Simulation summary

Q: What does LAK on r2SCAN geometries give for an O atom (bonded to 2 In and 2 Zn; to 3 In and 1 Zn without the defect; 3.77 Å from the defect) at interstitial H (charge -1; as a hydroxyl; nearest metals Zn at 2.3 Å, Zn at 2.4 Å, Zn at 2.4 Å, In at 2.7 Å and Zn at 2.8 Å) in amorphous In-Zn-O with In:Zn = 1:3 (remark: such values missed their lab check; a learned potential made the glass; it may ionize in a larger cell; metals trap two of the electrons, and in HSE06 such forms are almost never as stable as charge +1; includes a lasting rearrangement of the glass)?
A: The ¹⁷O C_Q is -3.12 MHz.

Q: What does r2SCAN meta-GGA give for an O atom (bonded to 4 In; 2.76 Å from the defect) at an O vacancy with one H 2.7 Å away (charge -1; as H on metal; the missing O was bonded to 3 In and 1 Zn; the metals nearest to the vacant site are In at 1.5 Å, In at 2.1 Å, Zn at 2.2 Å, In at 2.4 Å and In at 3.7 Å) in amorphous In-Zn-O with In:Zn = 2:1 (remark: such values missed their lab check; a learned potential made the glass; it may ionize in a larger cell; metals trap two of the electrons, and in HSE06 such forms are almost never as stable as charge +1)?
A: The ¹⁷O C_Q is 1.93 MHz and the quadrupolar asymmetry is 0.76.

Task: estimate the LAK on r2SCAN geometries result for an O atom (bonded to 4 In; 3.61 Å from the defect) at interstitial H (charge +1; as a hydroxyl; nearest metals In at 2.4 Å, In at 2.4 Å, In at 2.5 Å, In at 2.7 Å and In at 3.5 Å) in amorphous In2O3 (remark: such values missed their lab check; a learned potential made the glass; the structure isn't a minimum in HSE06).
Answer: ¹⁷O C_Q -1.21 MHz

Task: estimate the r2SCAN with semicore states result for an O atom (bonded to 3 In and 1 Ga at 2.03 to 2.65 Å) in amorphous In-Ga oxide (In:Ga = 2:1) (defect-free, quenched sample 3) (remark: such values missed their lab check; a learned potential made the glass).
Answer: ¹⁷O C_Q 4.20 MHz

Q: What does HSE06 on r2SCAN geometries give for an O atom (bonded to 2 In and 1 Ga; to 3 In and 1 Ga without the defect; 2.73 Å from the defect) at an O vacancy holding two H (charge 0; as two H on metals; the missing O was bonded to 3 In and 1 Ga; nearest metals In at 2.1 Å, Ga at 2.2 Å, In at 2.4 Å, In at 2.4 Å and Ga at 3.7 Å) in a-In–Ga–Zn–O with cation ratio In:Ga:Zn = 3:2:1 (remark: such values missed their lab check; a learned potential made the glass)?
A: The ¹⁷O C_Q is 4.40 MHz.

Q: What does HSE06 on r2SCAN geometries give for an O atom (bonded to 2 Ga and 1 Zn; 2.55 Å from the defect) at interstitial H (charge +1; as a hydroxyl; nearest metals Ga at 2.5 Å, Ga at 2.5 Å, Ga at 2.8 Å, Zn at 3.1 Å and Zn at 3.3 Å) in amorphous Ga-Zn-O with Ga:Zn = 5:1 (remark: such values missed their lab check; a learned potential made the glass)?
A: The ¹⁷O C_Q is 5.69 MHz.

Task: estimate the LAK on r2SCAN geometries result for an O atom (bonded to 1 In, 1 Ga and 1 Zn; 2.63 Å from the defect) at an O vacancy with one H 2.6 Å away (charge -1; as H on metal; the missing O was bonded to 3 In; the metals nearest to the vacant site are In at 1.5 Å, In at 2.0 Å, In at 2.3 Å, Ga at 3.1 Å and Zn at 3.2 Å) in amorphous In-Ga-Zn oxide (In:Ga:Zn = 2:3:1) (remark: such values missed their lab check; a learned potential made the glass; metals trap two of the electrons, and in HSE06 such forms are almost never as stable as charge +1).
Answer: ¹⁷O C_Q 5.11 MHz

Task: estimate the HSE06 on r2SCAN geometries result for an O atom (bonded to 2 Ga and 1 Zn; 2.54 Å from the defect) at an O vacancy holding one H (charge -1; as H on metal; the missing O was bonded to 3 Ga and 1 Zn; nearest metals Ga at 1.5 Å, Ga at 1.8 Å, Zn at 2.2 Å, Ga at 2.4 Å and Zn at 3.4 Å) in a-In–Ga–Zn–O with cation ratio In:Ga:Zn = 1:4:1 (remark: such values missed their lab check; a learned potential made the glass; it may ionize in a larger cell; metals trap two of the electrons, and in HSE06 such forms are almost never as stable as charge +1).
Answer: ¹⁷O C_Q 5.83 MHz